crystal & space group & case & theory & remark & result \\
\hline
bare α-Al2O3(0001) & - & reaction Al(acac)2* + Hacac(g) → Al(acac)3* + H* (on O) at a top Al atom (originally bonded to 3 O), 1.37 nm² cell & ωB97M-V//r2SCAN+rVV10 & not checked against measurements; a state may be metastable; crowded by its periodic images & reaction energy of ligand uptake -2.19 eV \\
monoclinic (P21/c) ZrO2 with Gd on 12.5% of the cation sites and compensating vacancies on 3.12% of the O sites & - & stress-free, one quasi-random Zr28Gd4O62 cell & HSE & - & direction-averaged clamped-strain static permittivity 19.4; ε$_{min}$^S (static, smallest principal value) 16.9; ε$_2$^S (static, ε$_1$^S ≤ ε$_2$^S ≤ ε$_3$^S, principal values) 19.8; largest principal low-frequency dielectric constant, clamped (fixed strain) 21.5 \\
the reaction SiH2Br* → SiH2* + Br* on Mo(321) & - & - & optB88-vdW//rev-vdW-DF2 & the same calculation in rev-vdW-DF2 missed its lab check & energy barrier for the surface reaction from the adsorbed initial state 0.14 eV \\
amorphous In-Ga-Zn oxide (In:Ga:Zn = 10:1:1) & - & O atom (bonded to 4 In; 2.26 Å from the defect) at an O vacancy holding two H (charge +2; as one H on metal and a hydroxyl; the missing O was bonded to 4 In; nearest metals In at 2.1 Å, In at 2.2 Å, In at 2.3 Å, In at 2.3 Å and In at 3.4 Å) & r²SCAN & such values missed their lab check; a learned potential made the glass & C_Q (e²qQ/h) of ¹⁷O 2.71 MHz; electric-field-gradient (EFG) asymmetry η 0.66 \\
non-crystalline SiO$_2$ with free OH at an areal density of 1.4 nm⁻² & - & etch step (*O)3Si(OH) + HF(g) + HF(g) → (*O)2SiF(OH) + *OH + HF(g) (HF breaking the Si-O back bond, with a second HF as the proton's relay), reaction site: Si, initial bonds to O: 1.62, 1.63, 1.65 and 1.66 Å, bond broken: 1.66 Å, cell area: 1.45 nm² & rev-vdW-DF2//r2SCAN+rVV10 & not checked against measurements; one patch of a glass that a learned potential made; one site of one small amorphous model; the surface is metastable, as it has a lower form & reaction energy from separated reactants to separated products -1.74 eV; ΔE (separated reactants → adsorbed products) -2.21 eV; E$_{des}$ of the gaseous product 0.46 eV \\
adsorbed layer of Si atoms on Ru(10$\bar{1}$1) & - & surface cell area 0.93 nm² & RPBE//rev-vdW-DF2 & - & average formation energy per adsorbed species at 1.1 per square nanometre, relative to SiH$_4$ and H$_2$ in the gas phase -1.67 eV; average formation energy per adsorbed species at 4.3 per square nanometre, relative to SiH$_4$ and H$_2$ in the gas phase -1.52 eV; average formation energy per adsorbed species at 7.6 per square nanometre, relative to SiH$_4$ and H$_2$ in the gas phase -1.27 eV; average formation energy per adsorbed species at 9.7 per square nanometre, relative to SiH$_4$ and H$_2$ in the gas phase -1.10 eV; average formation energy per adsorbed species at 11.9 per square nanometre, relative to SiH$_4$ and H$_2$ in the gas phase -1.01 eV; average formation energy per adsorbed species at 15.1 per square nanometre, relative to SiH$_4$ and H$_2$ in the gas phase -0.91 eV \\
orthorhombic ZrIr & Cmcm & single-crystalline, specularity parameter p = 0, average over crystal orientations & RPBE + a Boltzmann size-effect model & not checked against measurements; its bulk resistivity comes from a calculation that missed its lab check & ρ$_{film}$ (5 nm, 295 K) 48.9 μΩ·cm; ρ$_{film}$ (10 nm, 295 K) 36.1 μΩ·cm; ρ$_{film}$ (20 nm, 295 K) 29.1 μΩ·cm; ρ$_{film}$ (50 nm, 295 K) 24.8 μΩ·cm \\
a 5-layer stack of BN in Ab Ba Ab Ba Ab stacking & - & sites lettered from the bottom, anions in capitals & rev-vdW-DF2 with spin-orbit coupling & not checked against measurements & difference in mean electrostatic potential at the atomic sites (layer 2 minus layer 1, counted from the bottom) 28.6 mV; difference in mean electrostatic potential at the atomic sites (layer 3 minus layer 2, counted from the bottom) 1.6 mV; difference in mean electrostatic potential at the atomic sites (layer 4 minus layer 3, counted from the bottom) -1.6 mV; difference in mean electrostatic potential at the atomic sites (layer 5 minus layer 4, counted from the bottom) -28.6 mV \\
4H-silicon carbide & P6$_3$mc & $\mathrm{Ni_{Si}}$ center, ground-state configuration in each charge state & r²SCAN & not checked against measurements & relaxation volume ΔV$_{rel}$ of the 0 charge state 1.7 Å3; dE_f/dε for biaxial strain in the (001) plane, tension positive, q = 0 -10 meV/%; strain derivative of the defect formation energy for uniaxial stress along [100] (tensile strain positive), charge state 0, minimum over defect orientations -52 meV/%; maximum ∂E$_{form}$/∂ε over orientations, uniaxial tension along [100] with lateral relaxation, charge state 0 20 meV/% \\
wurtzite gallium nitride & - & $\mathrm{Sr_{Ga}}$ center, ground-state configuration in each charge state & r²SCAN & not checked against measurements & lowest principal elastic dipole moment at charge -1 and E$_F$ = E$_v$ (positive sign: defect expands the lattice) 18.7 eV; intermediate principal double-force moment of the defect (elastic dipole, positive = expansive), charge -1, Fermi level at the top of the valence band 19.3 eV; largest principal elastic dipole component, q = -1, Fermi level referenced to and set at the VBM (positive sign for lattice dilation) 19.3 eV \\
P42/nmc tetragonal ZrO$_2$, Cd on 9.38% of cation sites, compensating O vacancies on 4.69% of O sites & - & stress-free, Zr$_{29}$Cd$_3$O$_{61}$ SQS supercell, one configuration & r2SCAN+rVV10 & the tetragonal cell is distorted, and is tetragonal only on average & effective coordination number around Cd 6.3; average first-shell bond length of Cd 2.314 angstrom; effective coordination number around Zr 6.8; average first-shell bond length of Zr 2.152 angstrom; effective coordination number around O 3.5; average first-shell bond length of O 2.162 angstrom \\
c-silicon & - & $\mathrm{Nb_{i}}$ center, charge 0, spin 1/2, about C3v symmetry, nucleus: Nb with 10 Si at 2.45 to 2.81 Å, part of the defect and with the most spin & PBEsol on HSE06 geometries & sensitive to the k-mesh & Voronoi atomic spin population ρ 0.212 electrons \\
B-Nb2O5 & C2/c & interstitial Cu & r2SCAN with HSE06 band edges + a hydrogenic model with r2SCAN's band mass & a lower state may be missing; less sure for a partly filled d or f shell; the host's gap is unsure & donor level (1+/0) above E$_v$ 4.04 eV; donor level (1+/0) below E$_c$ 0.02 eV \\
reaction Al(dmap)I* → Al(dmap)* + I* on Al-terminated θ-CuAl2(001) & - & dmap: 1-dimethylamino-2-propoxide & harmonic transition-state theory on optB88-vdW//rev-vdW-DF2 & the same calculation in rev-vdW-DF2 missed its lab check on barriers; a lower minimum than the products' lies just after the saddle & log10 of the site-normalized backward rate constant in s⁻¹ at unit coverages, 300 °C 12.6 \\
amorphous HfO$_2$ surface with an OH density of 6.7 nm⁻² & - & reaction O-H* + Hf(MeCp)2Me(OMe) → O-Hf(MeCp)2(OMe)* + CH4 (Hf(MeCp)2Me(OMe) = methoxo(methyl)bis(methylcyclopentadienyl)hafnium) at a full inhibitor layer of (dimethylamino)trimethylsilane (bound by SiMe3(NMe2) + H* → SiC3H9* + C2H7N; 2.5 per nm²), less one molecule per cell,, 1.19 nm² supercell & optB88-vdW//r2SCAN+rVV10 & not checked against measurements; a spectator ligand has slipped on or left its metal; an unconfirmed saddle; one patch of a glass that a learned potential made & energy of the transition state with respect to the separated reactants 0.14 eV; activation barrier from the adsorbed state 1.56 eV; ΔE$_{TS}$, inhibited minus uninhibited surface, each at its best site 0.79 eV \\
orthorhombic Si$_2$N$_2$O (disilicon dinitride oxide) & Cmc2$_1$ & $\mathrm{Ti_{Si}}$ center, ground-state configuration in each charge state & HSE & the supercell may bias an open shell's anisotropy; not checked against measurements & strain derivative of the defect formation energy, dE_f/dε, for biaxial tension in the (001) plane, q = -1, E$_F$ at the VBM -224 meV/%; strain derivative of the defect formation energy under uniaxial tension along [100], charge state -1, Fermi level at the VBM -128 meV/% \\
SiH3(NEt2) adsorbed on bare CoSi2(111), ending in a Si-Co-Si trilayer & - & molecular adsorption, coverage 0.91 nm⁻² & r2SCAN+rVV10 & not checked against measurements; at best metastable, as a reacted form is lower in r2SCAN+rVV10 & binding energy to the surface (negative if bound) -1.08 eV \\
gaseous MoO2Cl(NEtMe) & - & name: chloro(ethylmethylamido)dioxomolybdenum & binary-encounter-Bethe (BEB) theory on Hartree-Fock orbitals with an ωB97M-V threshold & not checked against measurements; Hartree-Fock's electronic state may differ from DFT's & total electron-impact ionization cross section at 70 eV 18.1 Å²; total electron-impact ionization cross section at 100 eV 18.2 Å²; total electron-impact ionization cross section at 200 eV 15.0 Å²; total electron-impact ionization cross section at 500 eV 9.09 Å²; total electron-impact ionization cross section at 1000 eV 5.58 Å² \\
gas-phase dissociation SiMe2Cl2⁺ → SiMe2Cl + Cl⁺ & - & - & ωB97M-V//ωB97X-D3(BJ) & not checked against measurements & D(0 K) 7.78 eV \\
atomic Si adsorbed on Ni/Si-terminated NiSi(111) precovered with 2.6 Si per nm² & - & surface cell area 1.54 nm² & RPBE//rev-vdW-DF2 & the same calculation in rev-vdW-DF2 missed its lab check on clean surfaces; the clean surface's cell may differ in width & change in E$_{ads}$ with respect to the pristine surface (positive = less strongly bound) 0.85 eV \\
reaction Pt(MeCp)(CH3)3(g) + SiH2I2(g) → PtSi(s) + cyclo[C(CH2)CHCHCHCH](g) + 3/2 C2H4(g) + 2 H2(g) + 2 HI(g) & - & - & r2SCAN+rVV10//rev-vdW-DF2 & this method missed its lab check, putting depositions too far uphill & E$_{elec}$(products) − E$_{elec}$(reactants) 1.82 eV; Gibbs free energy change at 200 °C for gaseous reactants and products each at 1 bar -1.43 eV; Gibbs free energy change at 300 °C for gaseous reactants and products each at 1 bar -1.99 eV; Gibbs free energy change at 400 °C for gaseous reactants and products each at 1 bar -2.55 eV \\
periodic (110) heterostructure of rutile-structured TiO$_2$ and SnO$_2$ & - & (m, n) = (2, 2) cation layers, stress σ = 0, space group P$\bar{1}$ & DD-PBE0 on r2SCAN+rVV10 geometries & not checked against measurements & theoretical E$_g$ 3.64 eV \\
copper interstitial in amorphous Si$_2$N$_2$O & - & charge state q = +2, electron chemical potential at midgap, average over the cells' most stable sites & HSE06 on r2SCAN geometries & not checked against measurements; a learned potential made the glass; the guest binds to a flaw of the glass in some cells; the glass settled further in some cells & solution energy relative to a free Cu atom 0.61 eV \\
bare Ir(111) & - & etch step SF6(g) → 3 F (each on 1 Ir) + SF3 (near the surface, with no covalent bond to it), where the SF3 is held as a cation (SF6 breaking its S-F bond), 1.02 nm² cell & rev-vdW-DF2//r2SCAN+rVV10 & not checked against measurements; a structure isn't fully relaxed & activation energy from the adsorbed state 0.55 eV; E$_{TS}$ − E$_{separated}$ reactants 0.37 eV; reverse reaction barrier 1.88 eV; overall activation energy, taken as the largest climb from any state to a later one 0.55 eV \\
Cu$_2$O(100) with 5.6×10¹⁴ cm⁻² bridging OH (copper native oxide model) & - & reaction HfCl4 → HfCl3* + Cl* at a full inhibitor layer of butanethiol (bound by BuSH + OH* → C4H9S* + H2O; 5.6 per nm²), less one molecule per cell,, 1.43 nm² supercell & optB88-vdW//r2SCAN+rVV10 & not checked against measurements; a product has no bond to the surface, and might desorb; a surface atom is drawn up, over an unknown barrier & reaction energy with the products still adsorbed, referenced to the separated reactants -1.24 eV \\
aqueous half-reaction [WO(OH)2(H2O)3]²⁺ + e⁻ ⇌ [WO(OH)2(H2O)3]⁺ & - & - & LC-ωPBE-D3(BJ)/SMD//B3LYP-D4 with no outer waters and a literature proton hydration energy & the same calculation in ωB97M-V/SMD missed its lab check; the method's mean absolute error on like measurements is 0.44 V & standard redox potential (vs. SHE) 0.55 V \\
a single Ru adatom on Co(0001) with Zr in a quarter of its top layer & - & - & RPBE & the added element's arrangement is assumed & energy change on swapping places with a surface atom -0.248 eV \\
the gas-phase dissociation YH⁺ → Y + H⁺ & - & - & ωB97M-V//ωB97X-D3(BJ) & not checked against measurements; an atom's spin-orbit lowering may be too small & D(0 K) 9.90 eV \\
ZrTe & P-6m2 & r2SCAN structure & LAK & its Fermi surface is small, so slight doping could change this greatly & v$_F$ (Fermi-surface average) 3.51 ×10⁵ m/s \\
Mo(110) (bare) versus SiOCH, represented by methylated amorphous SiO$_2$ with 2.8 Si–CH$_3$ and 1.4 OH per nm² & - & initial uptake of MoO2Cl2 after the inhibitor bis(dimethylamino)dimethylsilane (100 Pa; a full layer wherever it stays), precursor partial pressure 10 Pa & transition-state theory on rev-vdW-DF2//r2SCAN+rVV10 (no better than guessing on published processes) & this method missed its lab check on sticking probabilities; first steps on ideal surfaces, not a film's selectivity; one patch of a glass that a learned potential made; the slab may have a lower form; this approach missed its lab check on selectivity; uptake on Mo(110) is rough & base-10 logarithm of the uptake rate on Mo(110) relative to SiOCH at 250 °C 10.8; base-10 logarithm of the uptake rate on Mo(110) relative to SiOCH at 400 °C 9.3; base-10 logarithm of the uptake rate on Mo(110) relative to SiOCH at 550 °C 8.0 \\
P42/nmc tetragonal HfO$_2$:(Ta,N), Ta on 12.5% of cation sites, N on 6.25% of anion sites & - & stress-free, Hf$_{28}$Ta$_4$O$_{60}$N$_4$ SQS supercell, one configuration & r²SCAN & the same calculation in r2SCAN+rVV10 missed its lab check; the tetragonal cell is distorted, and is tetragonal only on average & energy referenced to the polar Pca21 structure 57.2 meV per formula unit \\
gaseous Ir(EtCp)2 & - & name: bis(ethylcyclopentadienyl)iridium & PBE0-D3(BJ)//ωB97X-D3(BJ) & not checked against measurements & vertical ionization energy 4.49 eV; adiabatic ionization potential 3.73 eV; EA_adiab 0.51 eV; E(neutral) − E(anion) at the anion's equilibrium geometry 1.31 eV \\